am-InGaZnO4, Ga atom (bonded to 4 O; 3.52 Å from the defect) at interstitial H (charge +1; as a hydroxyl; nearest metals Zn at 2.5 Å, Ga at 2.5 Å, In at 2.6 Å, In at 3.4 Å and In at 3.4 Å)
functional: HSE06 on r2SCAN geometries
remark: such values missed their lab check; a learned potential made the glass
gallium-71 quadrupolar coupling C_Q: -11.9 MHz

the reaction H2* → 2 H* on Rh(111) precovered with 13.9 H per nm², 1.01 nm² cell
functional: optB88-vdW//rev-vdW-DF2
remark: not checked against measurements
reaction energy with each species adsorbed separately: -0.70 eV

the gas-phase dissociative ionization e⁻ + MePO3H2 → CH3PO2OH⁺ (rearranged) + H + 2 e⁻, parent molecule: methylphosphonic acid
functional: r2SCAN-D4//ωB97X-D3(BJ)
remark: not checked against measurements
0 K thermochemical limit for the reaction: 12.51 eV

antiperovskite Sc3AlC, r2SCAN-relaxed structure
functional: HSE06 + Boltzmann transport with a constant mean free path
remark: not checked against measurements; its Fermi surface is small, so slight doping could change this greatly
transverse Lorentz-force magnetoresistance Δρ/ρ (mean over three axes, B × MFP = 100 T nm): 4.4 %
transverse Lorentz-force magnetoresistance Δρ/ρ (mean over three axes, B × MFP = 1000 T nm): 170 %
orbital contribution to the longitudinal magnetoresistance at Bλ = 100 T nm, averaged over x, y and z: 0.96 %
orbital contribution to the longitudinal magnetoresistance at Bλ = 1000 T nm, averaged over x, y and z: 9.2 %

GaN (gallium(III) nitride), Ge dopant on a Ga site next to a Ga vacancy, charge 0, spin 1, about C1 symmetry, nucleus: Ga with 4 N at 1.92 to 1.95 Å, 1.92 Å from the atom with the most spin, the lower in isotropic coupling's size of 2 such
functional: DD-PBE0 on HSE06 geometries
⁶⁹Ga nuclear quadrupole coupling eQV_zz/h: 11.3 MHz
site spin magnetisation (Voronoi-cell integration): -0.004 electrons

pristine NiSi(010) in the Pnma setting with b as the smallest lattice parameter, C atom (in C2H5; bonded to 3 H and C; one of 2 alike) of reacted GaEt3 (split into C2H5Ga (on Ni) and 2 × C2H5 (on Si)), 0.89 nm⁻² coverage
functional: PBEsol ΔSCF on r2SCAN+rVV10 geometries
remark: not checked against measurements; the thin slab distorts; the surface is metastable, as it has a lower form; other products may be lower
C 1s XPS chemical shift from C bound to 3 H and one C in gas-phase Ga(C2H5)3, with the work function of the surface before adsorption added: -1.23 eV

reaction of Zn(C2H5)2 with HCl to form Zn(C2H5)Cl and C2H6 in the gas phase
functional: ωB97M-V//ωB97X-D3(BJ)
remark: this method missed its lab check on activation energies
enthalpic barrier at 298 K from infinitely separated reactants along the singlet reaction path: 23.1 kJ/mol

reaction CH3C(CH2)C(CH3)CH3* → dmbd* + H* on Al-terminated RuAl(100), dmbd: 2,3-dimethylbutadiene
functional: r2SCAN+rVV10//rev-vdW-DF2
remark: not checked against measurements
reaction energy with each species adsorbed separately: 0.15 eV

β-Si3N4(0001) with 6.0 NH2 and 6.0 NH per nm², band of the rock of NH2 bonded to Si (2 modes per cell) at the reacting site before the step N-H* + SiMe3Cl → N-SiMe3* + HCl, 1.5 nm² cell
functional: rev-vdW-DF2
remark: such values missed their lab check in r2SCAN+rVV10
intensity-weighted average harmonic wavenumber: 863 cm^-1

Cu (copper) (Fm-3m, #225), kink in the A-type step on the (111) surface, from the unreconstructed (9 7 13) vicinal surface, kink spacing 6.3 Å, terrace width 8.5 Å
functional: r2SCAN+rVV10 on rescaled PBEsol geometries
remark: this method missed its lab check
kink creation energy: 146 meV
estimated mean kink–kink distance for noninteracting thermal kinks at T = 25 °C: 38 nm
estimated mean kink–kink distance for noninteracting thermal kinks at T = 200 °C: 4.8 nm
estimated mean kink–kink distance for noninteracting thermal kinks at T = 400 °C: 1.8 nm

amorphous 3:1:1 indium-gallium-zinc oxide, O atom (bonded to 2 In and 1 Zn; 3.70 Å from the defect) at interstitial H (charge -1; as H on metal; nearest metals In at 1.9 Å, In at 2.0 Å, In at 2.7 Å, Zn at 2.9 Å and In at 3.2 Å)
functional: LAK on r2SCAN geometries
remark: such values missed their lab check; a learned potential made the glass; usually not the lowest form at this charge; includes a lasting rearrangement of the glass
NQCC C_Q for ¹⁷O: 5.00 MHz

an O vacancy near the interface of amorphous HfO2 on amorphous InGaZn4O7, 0.6 Å into the amorphous InGaZn4O7 from interface 1, at a site bonded to 1 Ga + 1 Hf + 1 Zn
functional: HISS
remark: one site in one model; one charge is only metastable; the glass itself may hold the carrier; a nearby site is lower; a lower state of another sort isn't counted; includes a wider rearrangement of the stack; not converged with the cell's size; a lower structure may be missing; the same calculation in HSE06 missed its lab check
(+2/+1) charge transition level above the VBM of amorphous InGaZn4O7: 4.17 eV
(+2/0) charge transition level above the VBM of amorphous InGaZn4O7: 3.66 eV